Relaxed structures from a DFT study of one H2 molecule in amorphous GeO2

They can include metastable forms, forms that only their symmetry keeps from distorting, and reference structures, such as a clean host or a free molecule. Many lattices were held, and may come from another functional. Learned potentials proposed many of the starting structures, and made any amorphous part.

A cell of the film with one added H2 (36 Ge, 2 H and 72 O atoms), relaxed in r2SCAN+rVV10:
110
Lattice="11.9924 -0.0531 -0.4534 -0.0619 13.0124 -0.0189 -0.4539 0.0146 11.75" pbc="T T T"
O 10.186 2.934 -0.351
Ge 7.851 6.191 -0.261
Ge 10.519 12.745 -0.318
Ge 1.086 11.472 0.142
O 6.15 6.489 0.173
O 6.06 2.429 0.366
Ge 11.746 3.288 0.393
O 4.668 12.854 0.508
O 11.703 0.786 0.604
O 11.638 5.062 0.602
O 9.109 12.624 0.704
O 8.764 5.506 1.038
O 4.477 10.082 1.013
Ge 8.37 11.047 0.951
Ge 5.188 11.574 1.577
Ge 10.396 5.725 1.663
Ge 5.496 3.142 1.847
O 4.105 4.252 1.766
O 9.569 10.093 1.796
O 6.897 11.304 1.855
O 1.216 11.742 1.876
O 10.592 7.438 1.977
O 2.487 1.186 2.096
Ge 0.898 0.42 2.298
O 6.827 4.132 2.424
O 0.013 2.797 2.53
Ge 9.548 8.625 2.744
O 7.837 8.236 2.887
O 5.092 1.89 3.041
O 4.442 12.114 3.067
Ge 3.796 0.722 3.21
O 10.465 4.852 3.197
Ge 3.661 4.77 3.387
Ge 11.188 3.275 3.54
O 3.032 6.398 3.566
O 5.262 8.016 3.922
O 0.35 0.469 3.96
O 2.578 3.532 3.996
O 9.871 2.228 4.068
Ge 6.725 4.602 4.122
Ge 6.946 7.765 4.333
O 10.226 9.002 4.309
O 5.025 4.732 4.503
O 7.492 6.103 4.604
O 3.08 0.623 4.825
Ge 3.826 7.429 4.766
O 1.51 11.13 4.783
O 7.386 3.247 4.97
H 4.86 10.772 5.005
Ge 1.457 12.844 5.102
O 2.583 8.591 5.189
O 0.227 3.257 5.412
Ge 9.011 2.841 5.461
H 5.314 10.524 5.544
Ge 1.921 3.635 5.612
Ge 10.982 8.343 5.729
O 7.367 8.753 5.726
O -0.17 6.869 5.961
Ge 1.782 9.913 6.011
O 9.888 4.232 6.112
O 2.118 5.293 6.123
O 4.444 6.709 6.258
O 0.988 0.311 6.711
O 0.225 9.511 6.719
O 8.614 1.747 6.774
O 2.644 2.685 6.875
O 9.82 8.05 7.006
Ge 0.996 6.212 7.096
Ge 8.096 8.266 7.248
O 5.859 1.424 7.322
O 2.597 10.786 7.283
O 6.98 4.107 7.496
Ge 1.998 1.306 7.747
Ge 7.263 2.375 7.737
Ge 10.543 4.436 7.735
O 7.162 6.892 7.835
Ge 3.854 7.271 7.804
O 4.541 8.885 7.84
O 2.078 7.341 7.917
O 5.31 11.598 7.941
O 0.162 5.162 8.228
Ge 3.995 10.474 8.287
Ge 5.067 0.265 8.364
O 3.329 0.37 8.371
Ge 7.682 5.36 8.502
O 7.93 9.445 8.539
O 10.591 2.931 8.621
O 9.436 5.481 8.598
O 1.034 1.827 9.093
O 4.513 6.384 9.181
O 7.816 2.325 9.405
Ge 9.514 2.231 9.806
O 9.92 0.531 9.91
O 5.647 0.629 9.975
O 3.591 10.737 9.968
O 7.171 5.101 10.149
Ge 7.42 9.072 10.174
O 5.695 8.805 10.309
Ge 4.792 7.326 10.656
Ge 1.503 1.609 10.772
O 3.192 2.072 10.87
O 8.214 7.683 10.93
O 7.71 10.552 11.041
O 1.295 12.893 11.045
O 3.233 7.98 11.108
O 10.905 11.261 11.076
Ge 4.66 1.224 11.276
Ge 3.109 9.721 11.314
O 1.388 9.983 11.486
O 0.681 2.916 11.626

A cell of the film with one added H2 (36 Ge, 2 H and 72 O atoms), relaxed in r2SCAN+rVV10:
110
Lattice="11.9924 -0.0531 -0.4534 -0.0619 13.0124 -0.0189 -0.4539 0.0146 11.75" pbc="T T T"
O 10.191 2.926 -0.361
Ge 7.853 6.18 -0.259
Ge 10.523 12.737 -0.325
Ge 1.093 11.471 0.135
O 6.153 6.489 0.176
O 6.059 2.425 0.365
Ge 11.747 3.285 0.388
O 4.673 12.859 0.53
O 11.712 0.778 0.592
O 11.637 5.058 0.6
O 9.117 12.617 0.702
O 8.764 5.488 1.038
O 4.491 10.084 1.011
Ge 8.375 11.043 0.955
Ge 5.195 11.572 1.593
Ge 10.394 5.719 1.662
Ge 5.491 3.139 1.846
O 4.102 4.252 1.764
O 9.575 10.094 1.806
O 6.906 11.306 1.862
O 1.218 11.734 1.87
O 10.583 7.433 1.974
O 2.49 1.174 2.098
Ge 0.899 0.412 2.293
O 6.82 4.133 2.422
O 0.008 2.79 2.524
Ge 9.547 8.623 2.748
O 7.832 8.246 2.893
O 5.085 1.89 3.043
O 4.457 12.106 3.09
Ge 3.799 0.711 3.214
O 10.467 4.849 3.197
Ge 3.66 4.774 3.384
Ge 11.187 3.27 3.536
O 3.043 6.408 3.56
O 0.344 0.468 3.952
O 2.573 3.538 3.99
O 5.257 8.063 3.952
O 9.868 2.225 4.062
Ge 6.721 4.606 4.12
Ge 6.942 7.777 4.34
O 10.23 8.999 4.31
O 5.022 4.737 4.501
O 7.481 6.112 4.6
O 3.07 0.617 4.825
Ge 3.823 7.436 4.772
O 1.481 11.128 4.789
O 7.385 3.251 4.965
Ge 1.445 12.844 5.101
O 2.583 8.598 5.197
O 0.226 3.251 5.408
Ge 9.007 2.837 5.455
Ge 1.919 3.634 5.608
Ge 10.98 8.341 5.734
O 7.377 8.765 5.729
O -0.158 6.875 5.95
Ge 1.77 9.915 6.016
O 9.884 4.228 6.108
O 2.116 5.29 6.122
H 9.394 11.122 6.169
O 4.436 6.702 6.259
O 0.977 0.313 6.711
O 0.221 9.506 6.738
O 8.606 1.741 6.767
O 2.642 2.681 6.869
H 9.547 11.103 6.899
O 9.82 8 7
Ge 0.993 6.209 7.093
Ge 8.104 8.271 7.248
O 5.849 1.438 7.325
O 2.6 10.787 7.28
O 6.982 4.109 7.493
Ge 1.993 1.306 7.744
Ge 7.262 2.377 7.735
Ge 10.54 4.427 7.73
O 7.168 6.899 7.839
Ge 3.85 7.266 7.806
O 4.539 8.881 7.833
O 2.074 7.332 7.925
O 5.302 11.605 7.891
O 0.156 5.159 8.224
Ge 4.004 10.474 8.278
Ge 5.064 0.264 8.355
O 3.325 0.371 8.37
Ge 7.682 5.362 8.501
O 10.591 2.915 8.606
O 9.435 5.463 8.608
O 7.966 9.441 8.551
O 1.036 1.832 9.094
O 4.512 6.378 9.18
O 7.816 2.319 9.402
Ge 9.516 2.222 9.797
O 9.916 0.52 9.902
O 5.64 0.605 9.974
O 3.624 10.743 9.965
O 7.161 5.102 10.145
Ge 7.44 9.058 10.179
O 5.714 8.793 10.293
Ge 4.802 7.322 10.651
Ge 1.508 1.609 10.771
O 3.198 2.067 10.87
O 8.227 7.669 10.94
O 7.722 10.539 11.047
O 1.304 12.893 11.041
O 3.247 7.989 11.099
O 10.913 11.255 11.065
Ge 4.663 1.215 11.277
Ge 3.126 9.729 11.308
O 1.405 9.99 11.469
O 0.688 2.916 11.627

A cell of the film with one added H2 (36 Ge, 2 H and 72 O atoms), relaxed in r2SCAN+rVV10:
110
Lattice="11.9924 -0.0531 -0.4534 -0.0619 13.0124 -0.0189 -0.4539 0.0146 11.75" pbc="T T T"
O 10.154 2.965 -0.332
Ge 7.831 6.213 -0.25
Ge 10.487 12.765 -0.293
Ge 1.063 11.511 0.132
O 6.128 6.505 0.182
O 6.024 2.467 0.374
Ge 11.715 3.319 0.412
O 11.682 0.808 0.612
O 11.608 5.091 0.631
O 4.631 12.907 0.563
O 9.087 12.649 0.743
O 4.432 10.133 1.041
Ge 8.339 11.076 0.986
O 8.731 5.522 1.054
Ge 5.154 11.614 1.619
Ge 10.357 5.744 1.688
O 4.072 4.3 1.769
O 9.538 10.119 1.827
Ge 5.461 3.187 1.854
O 6.864 11.336 1.886
O 1.217 11.774 1.866
O 10.546 7.455 2.008
O 2.465 1.221 2.116
Ge 0.881 0.446 2.303
O 6.793 4.174 2.434
O -0.028 2.818 2.544
H 1.241 8.629 2.451
H 1.328 9.34 2.662
Ge 9.514 8.652 2.774
O 7.8 8.273 2.916
O 5.058 1.941 3.056
O 4.429 12.153 3.12
Ge 3.775 0.761 3.233
O 10.418 4.865 3.219
Ge 3.628 4.819 3.389
Ge 11.143 3.288 3.554
O 3.011 6.453 3.574
O 0.319 0.485 3.96
O 2.544 3.577 3.986
O 5.228 8.094 3.983
O 9.829 2.234 4.078
Ge 6.691 4.64 4.133
O 10.192 9.031 4.338
Ge 6.914 7.807 4.366
O 4.99 4.782 4.507
O 7.453 6.141 4.627
O 3.043 0.676 4.843
Ge 3.795 7.462 4.8
O 1.489 11.168 4.802
O 7.343 3.276 4.974
Ge 1.426 12.885 5.116
O 2.564 8.618 5.264
O 0.198 3.261 5.415
Ge 8.961 2.849 5.467
Ge 1.886 3.668 5.603
Ge 10.951 8.385 5.763
O 7.345 8.799 5.752
O -0.216 6.903 6
Ge 1.749 9.957 6.038
O 9.858 4.23 6.112
O 2.07 5.334 6.093
O 4.405 6.723 6.288
O 0.954 0.356 6.723
O 0.194 9.555 6.745
O 8.558 1.761 6.783
O 2.614 2.734 6.877
O 9.795 8.109 7.045
Ge 0.963 6.225 7.106
Ge 8.069 8.316 7.275
O 2.564 10.824 7.314
O 5.802 1.489 7.355
O 6.975 4.145 7.506
Ge 10.519 4.434 7.732
Ge 1.963 1.36 7.753
Ge 7.227 2.412 7.759
Ge 3.814 7.293 7.831
O 7.148 6.934 7.862
O 4.502 8.909 7.861
O 5.263 11.648 7.897
O 2.039 7.336 7.958
O 0.149 5.134 8.215
Ge 3.976 10.508 8.298
Ge 5.023 0.303 8.375
O 3.286 0.422 8.392
Ge 7.681 5.399 8.51
O 10.539 2.937 8.631
O 9.435 5.513 8.585
O 7.9 9.491 8.57
O 1.004 1.895 9.098
O 4.487 6.413 9.204
O 7.771 2.344 9.429
Ge 9.469 2.253 9.832
O 9.869 0.551 9.938
O 5.597 0.626 9.999
O 3.621 10.785 9.989
O 7.176 5.124 10.156
Ge 7.403 9.103 10.204
O 5.679 8.833 10.334
Ge 4.771 7.357 10.675
Ge 1.471 1.657 10.775
O 3.161 2.109 10.887
O 8.196 7.708 10.952
O 1.256 12.94 11.034
O 3.217 8.027 11.127
O 7.69 10.58 11.075
O 10.878 11.285 11.094
Ge 4.623 1.253 11.297
Ge 3.097 9.77 11.323
O 1.373 10.038 11.437
O 0.65 2.956 11.642

A cell of the film with one added H2 (36 Ge, 2 H and 72 O atoms), relaxed in r2SCAN+rVV10:
110
Lattice="11.9924 -0.0531 -0.4534 -0.0619 13.0124 -0.0189 -0.4539 0.0146 11.75" pbc="T T T"
O 10.222 2.9 -0.371
Ge 10.56 12.708 -0.351
Ge 7.902 6.162 -0.283
O 6.198 6.454 0.148
Ge 1.13 11.44 0.099
O 6.095 2.404 0.334
Ge 11.785 3.256 0.366
O 4.713 12.834 0.502
O 11.751 0.749 0.564
O 11.678 5.031 0.575
O 9.162 12.593 0.689
Ge 8.417 11.022 0.944
O 8.807 5.478 1.022
O 4.524 10.061 0.987
Ge 10.441 5.697 1.641
Ge 5.233 11.549 1.568
O 4.15 4.243 1.734
Ge 5.53 3.119 1.815
O 9.623 10.07 1.784
O 6.943 11.279 1.845
O 1.257 11.698 1.835
O 10.632 7.41 1.957
O 2.526 1.143 2.066
Ge 0.939 0.375 2.26
O 6.867 4.101 2.394
O 0.051 2.762 2.499
Ge 9.594 8.601 2.729
O 7.878 8.227 2.867
O 5.119 1.869 3.008
O 4.495 12.084 3.065
Ge 3.835 0.688 3.184
O 10.516 4.824 3.176
Ge 3.711 4.76 3.356
Ge 11.232 3.242 3.51
O 3.093 6.393 3.533
O 0.374 0.431 3.917
O 5.305 8.047 3.929
O 9.912 2.198 4.037
O 2.626 3.519 3.955
Ge 6.773 4.586 4.088
H 9.56 12.051 4.193
Ge 6.99 7.759 4.315
O 10.274 8.965 4.295
O 5.074 4.718 4.471
O 7.531 6.093 4.569
Ge 3.871 7.418 4.746
H 8.996 12.055 4.68
O 3.102 0.604 4.793
O 1.525 11.109 4.76
O 7.437 3.239 4.945
Ge 1.479 12.825 5.072
O 2.627 8.573 5.175
Ge 9.057 2.813 5.433
O 0.278 3.209 5.375
Ge 1.967 3.608 5.571
Ge 11.026 8.319 5.723
O 7.417 8.744 5.708
O -0.137 6.838 5.962
Ge 1.817 9.897 5.986
O 9.948 4.194 6.084
O 2.153 5.27 6.074
O 4.482 6.678 6.232
O 1.015 0.298 6.681
O 8.65 1.719 6.744
O 0.272 9.483 6.712
O 2.688 2.666 6.842
O 9.863 8.041 7
Ge 1.044 6.172 7.075
Ge 8.138 8.259 7.231
O 2.65 10.768 7.247
O 5.893 1.421 7.297
O 7.038 4.092 7.469
Ge 2.033 1.29 7.714
Ge 7.307 2.36 7.71
Ge 10.596 4.399 7.709
O 7.213 6.878 7.817
Ge 3.901 7.239 7.782
O 4.585 8.856 7.809
O 2.125 7.296 7.905
O 5.343 11.585 7.865
O 0.223 5.105 8.202
Ge 4.048 10.45 8.249
Ge 5.104 0.247 8.323
O 3.366 0.355 8.337
Ge 7.74 5.345 8.475
O 7.973 9.433 8.527
O 10.623 2.896 8.599
O 9.495 5.461 8.56
O 1.072 1.812 9.063
O 4.564 6.352 9.156
O 7.849 2.295 9.381
Ge 9.546 2.201 9.786
O 9.946 0.498 9.882
O 5.677 0.581 9.945
O 3.661 10.715 9.935
O 7.236 5.074 10.123
Ge 7.47 9.046 10.161
O 5.745 8.773 10.285
Ge 4.842 7.293 10.632
Ge 1.542 1.582 10.74
O 3.233 2.039 10.844
O 8.264 7.655 10.911
O 7.756 10.522 11.035
O 10.949 11.226 11.034
O 1.337 12.865 11.008
O 3.286 7.958 11.079
Ge 4.701 1.19 11.249
Ge 3.169 9.702 11.28
O 1.445 9.961 11.432
O 0.718 2.887 11.595

A cell of the film (36 Ge and 72 O atoms), relaxed in r2SCAN+rVV10:
108
Lattice="11.9924 -0.0531 -0.4534 -0.0619 13.0124 -0.0189 -0.4539 0.0146 11.75" pbc="T T T"
O 10.18 2.924 -0.345
Ge 7.864 6.195 -0.262
Ge 10.522 12.733 -0.317
Ge 1.094 11.469 0.124
O 6.158 6.484 0.16
O 6.06 2.42 0.356
Ge 11.743 3.286 0.388
O 4.672 12.858 0.524
O 11.715 0.776 0.592
O 11.631 5.06 0.596
O 9.123 12.617 0.72
O 4.491 10.084 0.993
Ge 8.376 11.044 0.966
O 8.76 5.52 1.054
Ge 5.193 11.57 1.586
Ge 10.398 5.723 1.667
Ge 5.498 3.134 1.839
O 4.112 4.251 1.752
O 9.577 10.091 1.811
O 6.902 11.3 1.867
O 1.228 11.728 1.859
O 10.598 7.435 1.986
O 2.493 1.172 2.092
Ge 0.905 0.403 2.286
O 6.83 4.118 2.422
O 0.007 2.793 2.522
Ge 9.554 8.621 2.755
O 7.84 8.242 2.897
O 5.088 1.884 3.036
O 4.452 12.099 3.082
Ge 3.801 0.707 3.208
O 10.467 4.846 3.199
Ge 3.665 4.772 3.37
Ge 11.183 3.264 3.533
O 3.05 6.407 3.544
O 0.344 0.463 3.942
O 5.261 8.061 3.947
O 2.578 3.534 3.971
O 9.863 2.222 4.061
Ge 6.724 4.601 4.116
Ge 6.945 7.774 4.341
O 10.236 8.992 4.32
O 5.023 4.732 4.492
O 7.481 6.107 4.6
O 3.07 0.614 4.819
Ge 3.825 7.431 4.761
O 1.468 11.126 4.776
O 7.386 3.254 4.976
Ge 1.443 12.842 5.094
O 2.578 8.589 5.182
O 0.232 3.233 5.397
Ge 9.009 2.834 5.459
Ge 1.922 3.629 5.588
Ge 10.983 8.341 5.748
O 7.373 8.763 5.731
O -0.19 6.853 5.99
Ge 1.775 9.914 5.999
O 9.905 4.212 6.11
O 2.109 5.292 6.086
O 4.437 6.699 6.25
O 0.979 0.314 6.704
O 0.238 9.497 6.737
O 8.606 1.741 6.772
O 2.646 2.686 6.856
O 9.823 8.08 7.03
Ge 1 6.188 7.094
O 2.622 10.795 7.244
O 5.843 1.457 7.326
Ge 8.098 8.291 7.257
O 7.012 4.12 7.5
Ge 1.995 1.311 7.733
Ge 7.264 2.385 7.739
Ge 10.56 4.415 7.733
Ge 3.856 7.263 7.798
O 4.543 8.879 7.824
O 7.182 6.907 7.853
O 2.081 7.315 7.92
O 5.307 11.611 7.879
O 0.193 5.111 8.22
Ge 5.063 0.269 8.344
Ge 4.011 10.476 8.259
O 3.325 0.374 8.36
Ge 7.719 5.374 8.503
O 7.927 9.47 8.546
O 10.579 2.916 8.628
O 9.473 5.495 8.579
O 1.038 1.841 9.082
O 4.528 6.381 9.172
O 7.804 2.311 9.41
Ge 9.501 2.219 9.814
O 9.904 0.518 9.913
O 3.614 10.744 9.942
O 5.634 0.598 9.968
O 7.22 5.097 10.152
Ge 7.427 9.079 10.18
O 5.702 8.807 10.303
Ge 4.802 7.326 10.645
Ge 1.502 1.612 10.761
O 3.193 2.067 10.867
O 8.224 7.688 10.929
O 1.296 12.895 11.028
O 3.242 7.987 11.086
O 7.718 10.553 11.054
O 10.911 11.252 11.067
Ge 4.659 1.214 11.269
Ge 3.128 9.73 11.29
O 1.405 9.991 11.452
O 0.678 2.916 11.618

A cell of the film with one added H2 (36 Ge, 2 H and 72 O atoms), relaxed in r2SCAN+rVV10:
110
Lattice="11.8712 0.3366 -0.1429 0.3368 11.5012 -0.1644 -0.1429 -0.1642 11.8324" pbc="T T T"
Ge 5.836 9.549 -0.16
O 8.321 4.351 -0.11
O 2.376 9.634 -0.092
O 5.68 3.454 0.124
Ge 3.202 8.116 0.17
O 10.562 2.679 0.378
O 3.229 2.136 0.485
Ge 8.97 5.802 0.694
O 4.828 8.44 0.743
O 7.342 9.719 0.673
O 7.86 1.803 1.018
Ge 12.005 11.249 0.986
O 1.15 3.539 1.336
O 2.447 7.156 1.408
Ge 6.547 2.861 1.492
Ge 11.305 3.793 1.543
O 7.653 6.607 1.53
O 1.042 0.575 1.616
O 10.426 11.671 1.576
Ge 2.005 2.021 1.73
O 10.334 5.243 1.694
O 4.81 5.689 1.98
O 0.323 9.448 2.109
O 9.391 8.783 2.235
Ge 8.696 0.975 2.328
Ge 7.872 9.648 2.344
O 5.458 1.871 2.436
O 7.155 4.116 2.563
Ge 6.487 5.721 2.561
Ge 3.464 6.583 2.717
O 8.034 11.282 2.924
Ge 10.942 9.095 3
O 11.564 3.016 3.106
O 2.778 1.856 3.301
O 11.474 7.451 3.319
O 6.713 9.17 3.542
O 8.943 2.092 3.64
O 4.159 7.96 3.554
O 2.214 5.764 3.676
Ge 4.413 2.283 3.764
O 4.404 4.003 4.209
O 6.536 6.43 4.162
Ge 5.729 7.997 4.332
Ge 10.4 2.734 4.352
Ge 0.98 6.751 4.461
O 10.624 10.029 4.473
O 1.693 8.324 4.848
O 9.895 4.267 5.051
O 5.037 1.495 5.219
O 11.056 1.668 5.581
O 7.108 3.53 5.552
Ge 3.831 4.466 5.812
O 3.864 6.212 5.832
O 0.268 6.037 5.908
O 5.496 8.443 6.014
O 2.174 3.984 6.051
Ge 8.614 4.103 6.236
Ge 10.427 9.795 6.206
O 2.329 10.716 6.342
Ge 5.935 2.498 6.373
Ge 1.729 9.077 6.416
O 9.336 8.442 6.536
O 8.341 5.69 6.897
O 11.982 9.443 6.947
O 9.8 11.306 6.884
O 4.78 3.66 7.047
Ge 1.069 4.936 7.012
Ge 4.363 7.463 6.95
Ge 10.183 1.418 7.103
O 9.063 2.775 7.337
O 2.924 8.317 7.495
O 6.654 1.43 7.552
Ge 9.089 7.094 7.637
O 2.104 1.62 7.734
O 0.055 3.73 7.762
Ge 2.836 11.434 7.864
O 1.944 5.864 8.222
O 5.197 6.656 8.239
O 4.475 10.921 8.279
O 11.292 1.487 8.46
O 10.573 6.661 8.486
Ge 0.734 2.321 8.596
O 7.949 7.488 8.897
Ge 7.086 1.88 9.206
O 6.497 3.542 9.329
O 1.889 10.996 9.301
Ge 6.33 7.183 9.458
O 0.743 8.316 9.548
H 8.911 9.929 9.582
Ge 1.551 6.747 9.68
O 3.986 1.704 9.766
Ge 4.741 0.141 9.95
O 8.706 1.874 9.917
O 10.336 4.202 9.933
H 9.558 10.134 9.897
O 5.907 8.768 10.046
O 6.452 0.483 10.057
Ge 10.655 5.924 10.09
O 1.299 2.76 10.201
O 3.721 4.309 10.386
Ge 1.184 9.806 10.358
Ge 5.491 4.325 10.544
O 3.083 7.068 10.479
Ge 2.974 2.74 10.748
O 0.465 5.788 10.689
O 6.149 5.95 10.708
Ge 9.363 3.123 10.931
O 11.691 10.84 11.079
O 9.556 6.647 11.277
O 4.774 10.841 11.317

A cell of the film with one added H2 (36 Ge, 2 H and 72 O atoms), relaxed in r2SCAN+rVV10:
110
Lattice="11.8712 0.3366 -0.1429 0.3368 11.5012 -0.1644 -0.1429 -0.1642 11.8324" pbc="T T T"
Ge 5.824 9.54 -0.159
O 8.319 4.351 -0.112
O 2.376 9.634 -0.09
O 5.692 3.458 0.115
Ge 3.194 8.11 0.166
O 10.574 2.691 0.352
O 3.232 2.178 0.503
Ge 8.963 5.805 0.693
O 4.827 8.409 0.728
O 7.338 9.679 0.664
O 7.872 1.813 1.032
Ge 12.008 11.277 1.001
O 1.136 3.563 1.362
O 2.446 7.154 1.412
Ge 6.548 2.867 1.489
Ge 11.289 3.795 1.542
O 7.651 6.61 1.537
O 1.066 0.59 1.592
O 10.454 11.721 1.635
Ge 2.002 2.049 1.742
O 10.32 5.245 1.702
O 4.813 5.681 1.98
O 0.338 9.476 2.123
H 4.412 11.036 2.146
O 9.414 8.802 2.208
Ge 7.875 9.629 2.333
Ge 8.682 0.976 2.352
O 5.45 1.883 2.429
O 7.164 4.115 2.563
Ge 6.488 5.716 2.567
Ge 3.47 6.582 2.715
H 4.226 10.558 2.69
O 8.004 11.271 2.899
Ge 10.952 9.111 2.998
O 11.517 2.984 3.092
O 2.763 1.901 3.319
O 11.485 7.467 3.314
O 4.177 7.958 3.548
O 6.763 9.129 3.565
O 8.901 2.06 3.698
O 2.221 5.766 3.678
Ge 4.413 2.289 3.767
O 4.42 4.008 4.219
O 6.529 6.404 4.177
Ge 5.741 7.981 4.342
Ge 10.372 2.726 4.36
Ge 0.986 6.756 4.457
O 10.617 10.039 4.471
O 1.711 8.322 4.851
O 9.88 4.267 5.054
O 5.041 1.49 5.213
O 11.054 1.676 5.59
O 7.095 3.541 5.568
Ge 3.829 4.464 5.817
O 3.859 6.21 5.84
O 0.263 6.032 5.893
O 5.496 8.439 6.017
O 2.171 3.984 6.05
Ge 8.605 4.105 6.248
Ge 10.426 9.792 6.202
Ge 5.928 2.493 6.377
Ge 1.729 9.073 6.421
O 2.304 10.72 6.358
O 9.328 8.443 6.525
O 8.333 5.688 6.92
O 11.976 9.409 6.939
O 9.817 11.3 6.906
Ge 1.064 4.941 7.006
Ge 4.361 7.461 6.956
Ge 10.185 1.421 7.111
O 4.766 3.644 7.055
O 9.054 2.768 7.339
O 2.928 8.324 7.503
O 6.647 1.419 7.551
Ge 9.081 7.105 7.637
O 2.101 1.623 7.745
O 0.053 3.739 7.766
Ge 2.818 11.435 7.879
O 1.93 5.883 8.212
O 5.205 6.652 8.237
O 4.459 10.919 8.29
O 11.29 1.502 8.473
O 10.566 6.679 8.485
Ge 0.734 2.333 8.604
O 7.948 7.529 8.895
Ge 7.081 1.873 9.204
O 6.501 3.538 9.32
O 1.869 11.005 9.316
Ge 6.332 7.196 9.454
O 0.728 8.327 9.555
Ge 1.536 6.757 9.675
O 3.984 1.701 9.781
O 8.699 1.868 9.918
O 10.313 4.211 9.906
Ge 4.735 0.136 9.957
O 5.88 8.775 10.039
O 6.449 0.475 10.056
Ge 10.645 5.928 10.083
O 1.304 2.778 10.207
O 3.735 4.316 10.375
Ge 1.167 9.814 10.374
Ge 5.503 4.331 10.536
O 3.068 7.063 10.477
O 0.455 5.788 10.681
O 6.169 5.954 10.698
Ge 2.981 2.754 10.752
Ge 9.358 3.128 10.918
O 11.675 10.843 11.101
O 9.549 6.648 11.275
O 4.777 10.845 11.333

A cell of the film with one added H2 (36 Ge, 2 H and 72 O atoms), relaxed in r2SCAN+rVV10:
110
Lattice="11.8712 0.3366 -0.1429 0.3368 11.5012 -0.1644 -0.1429 -0.1642 11.8324" pbc="T T T"
Ge 5.824 9.544 -0.196
O 8.332 4.359 -0.113
O 2.364 9.629 -0.086
O 5.708 3.464 0.12
Ge 3.2 8.113 0.157
O 10.59 2.684 0.342
O 3.244 2.202 0.517
O 7.367 9.646 0.585
Ge 8.979 5.801 0.707
O 4.825 8.442 0.727
O 7.897 1.834 1.046
Ge 12.008 11.264 1.002
O 1.137 3.548 1.409
O 2.449 7.13 1.38
Ge 6.561 2.872 1.497
O 7.661 6.609 1.539
O 1.074 0.577 1.556
Ge 11.286 3.765 1.562
O 10.459 11.72 1.642
Ge 2.012 2.03 1.748
O 10.319 5.217 1.727
O 4.817 5.68 1.973
O 0.335 9.475 2.14
O 9.415 8.787 2.201
Ge 7.868 9.6 2.266
Ge 8.678 0.96 2.358
O 5.468 1.881 2.433
O 7.17 4.121 2.574
Ge 6.491 5.721 2.567
Ge 3.456 6.566 2.699
O 7.975 11.24 2.839
Ge 10.941 9.116 3.01
O 11.489 2.914 3.093
O 2.789 1.832 3.313
O 11.47 7.472 3.33
O 6.676 9.112 3.424
O 4.137 7.945 3.542
O 8.882 1.992 3.749
O 2.201 5.763 3.665
Ge 4.422 2.281 3.765
O 4.397 4.002 4.206
O 6.52 6.419 4.172
Ge 5.712 7.99 4.307
Ge 10.358 2.682 4.379
Ge 0.982 6.76 4.459
O 10.588 10.05 4.479
O 1.706 8.327 4.848
O 9.88 4.239 5.047
O 5.054 1.498 5.217
H 7.344 10.769 5.296
O 11.058 1.662 5.624
O 7.097 3.557 5.581
Ge 3.822 4.466 5.809
O 3.851 6.212 5.826
O 0.262 6.036 5.898
O 2.164 3.984 6.043
O 5.484 8.456 5.983
H 7.376 10.723 6.04
Ge 10.425 9.801 6.214
Ge 8.615 4.107 6.255
Ge 5.93 2.505 6.384
Ge 1.733 9.076 6.42
O 2.299 10.727 6.365
O 9.331 8.45 6.542
O 8.36 5.695 6.92
Ge 4.369 7.465 6.934
O 11.979 9.404 6.932
O 4.759 3.654 7.05
Ge 1.066 4.943 7.006
O 9.842 11.297 6.963
Ge 10.19 1.425 7.15
O 9.055 2.773 7.353
O 2.94 8.326 7.493
O 6.641 1.44 7.569
Ge 9.097 7.109 7.651
O 2.09 1.632 7.758
O 0.054 3.747 7.775
Ge 2.81 11.444 7.885
O 1.944 5.88 8.207
O 5.232 6.649 8.199
O 4.457 10.948 8.293
O 11.287 1.525 8.516
O 10.581 6.689 8.501
Ge 0.735 2.35 8.627
O 7.961 7.522 8.912
Ge 7.079 1.895 9.218
O 6.503 3.562 9.326
O 1.868 11.009 9.325
Ge 6.332 7.199 9.438
O 0.737 8.328 9.543
Ge 1.55 6.762 9.667
O 3.982 1.732 9.789
O 8.7 1.879 9.922
O 10.327 4.219 9.911
Ge 4.729 0.166 9.962
O 5.845 8.775 9.999
O 6.443 0.502 10.072
Ge 10.666 5.933 10.097
O 1.31 2.806 10.224
O 3.742 4.344 10.401
Ge 1.162 9.811 10.374
O 3.086 7.084 10.457
Ge 5.511 4.35 10.55
O 0.479 5.794 10.684
O 6.167 5.976 10.7
Ge 2.986 2.782 10.769
Ge 9.371 3.134 10.92
O 11.661 10.821 11.104
O 9.584 6.648 11.303
O 4.774 10.852 11.326
